Calculated properties

Task: estimate the transition-state theory on optB88-vdW//r2SCAN+rVV10 result for the reaction C4H12NOSi* + H* → C4H13NOSi at a full inhibitor layer of bis(dimethylamino)dimethylsilane (bound by SiMe2(NMe2)2 + H* → SiC4H12N* + C2H7N; 2.1 per nm²) on amorphous SiO2 surface with an OH density of 4.1 nm⁻² (cell footprint 1.45 nm²) (remark: r2SCAN+rVV10 missed its lab check on layers' densities and losses; one patch of a glass that a learned potential made; the adsorbed product is no minimum; the slab has a lower form).
Answer: kB T² d ln k_des/dT for the gaseous product at 250 °C 0.71 eV and log10(k_des/s⁻¹) of the gaseous product at 250 °C 11.0